Simulation summary

With rev-vdW-DF2, we obtain for triclinic VNb3S12 in P1 an average bond length from V to its 8 closest atoms of 2.486 Å.